DFT results

GGA-PBEsol run on Y2InN3 (P-3m1), pressure: 5 GPa finished: ΔV/V0 = -2.699 %
GGA-PBE run on SrGeO3 (R32), pressure: 5 GPa finished: ΔV/V0 = -3.762 %
rev-vdW-DF2 run on Ta4WN4Cl4 (P3m1), pressure: 6 GPa finished: ΔV/V0 = -11.58 %
PBE+D3(BJ) run on trigonal Se (P3221), at 1.5 GPa finished: ΔV/V0 = -5.114 %
GGA-PBEsol run on α-quartz SiO2 (P3221), pressure: 6 GPa finished: ΔV/V0 = -12.49 %
GGA-PBE run on Cu3Al3N2F6 (P-4m2), pressure: 8 GPa finished: ΔV/V0 = -6.925 %
LDA run on Pb3C2Ge (P3m1), pressure: 2 GPa finished: ΔV/V0 = -3.241 %
GGA-PBEsol run on TiWN2 (R-3m), pressure: 6 GPa finished: ΔV/V0 = -1.648 %
GGA-PBE run on HfSi3C4 (P3m1), pressure: 1.5 GPa finished: ΔV/V0 = -0.807 %
GGA-PBE run on AlB2-type TaB2 (P6/mmm), pressure: 6 GPa finished: ΔV/V0 = -1.901 %
PBE+D3(BJ) run on In2SeS (P63mc), at 4 GPa finished: ΔV/V0 = -9.605 %
GGA-PBEsol run on tetragonal ZrO2, pressure: 3 GPa finished: ΔV/V0 = -1.537 %
GGA-PBEsol run on ZrRuSi (P-62m), pressure: 6 GPa finished: ΔV/V0 = -2.698 %
r²SCAN run on AgCuPdSn (R3m), pressure: 9 GPa finished: ΔV/V0 = -6.070 %
GGA-PBE run on eitelite Na2MgC2O6, pressure: 5 GPa finished: ΔV/V0 = -6.486 %
GGA-PBE run on pyrargyrite Ag3SbS3, pressure: 1 GPa finished: ΔV/V0 = -4.074 %
GGA-PBEsol run on Ca3NiReSe7 (I4mm), pressure: 4.5 GPa finished: ΔV/V0 = -7.883 %
r²SCAN run on Cd2Zn3SeTe4 (R3m), at 0.5 GPa finished: ΔV/V0 = -1.034 %
PBE+D3(BJ) run on Ga4SeS3 (P3m1), pressure: 4 GPa finished: ΔV/V0 = -8.418 %
PBE+D3(BJ) run on Ga2Al2Se3S (P3m1), pressure: 3 GPa finished: ΔV/V0 = -7.298 %
GGA-PBEsol run on PdNi2 (P63/mmc), at 5 GPa finished: ΔV/V0 = -2.366 %
PBE+D3(BJ) run on CuBiAsCl (R3m), pressure: 2 GPa finished: ΔV/V0 = -5.144 %
GGA-PBEsol run on ScAlO3 (R3c), at 4 GPa finished: ΔV/V0 = -2.099 %
GGA-PBE run on GaAlNP (R3m), at 8 GPa finished: ΔV/V0 = -6.691 %
GGA-PBEsol run on BaSnZr2O6 (P4/mmm), pressure: 2 GPa finished: ΔV/V0 = -1.163 %
r²SCAN run on Ti9Nb (P-6m2), at 20 GPa finished: ΔV/V0 = -12.19 %
GGA-PBEsol run on wurtzite MgTe, pressure: 3 GPa finished: ΔV/V0 = -6.869 %
rev-vdW-DF2 run on SnCdTe2 (P-6m2), pressure: 4 GPa finished: ΔV/V0 = -16.64 %
GGA-PBEsol run on Si2CGe (P3m1), pressure: 2 GPa finished: ΔV/V0 = -1.943 %
PBE+D3(BJ) run on 1T-HfSe2 (P-3m1), at 4 GPa finished: ΔV/V0 = -8.160 %
GGA-PBE run on WMoO6 (P4/mmm), at 10 GPa finished: ΔV/V0 = -4.097 %
GGA-PBEsol run on Pb2HfSnO6 (P4/mmm), pressure: 8 GPa finished: ΔV/V0 = -4.120 %